DFT results

Q: What does rev-vdW-DF2 give for CH2OH adsorbed on Ru(0001) precovered with 1.3 (EtCp) per nm² (1.59 nm² cell)?
A: The shortest bond from adsorbate C to surface Ru is 2.13 Å, the shortest bond from adsorbate O to surface Ru is 2.31 Å, the longest C-H bond length within the adsorbate is 1.15 Å, the C-O bond length within the adsorbate is 1.48 Å and the O-H bond length within the adsorbate is 0.99 Å.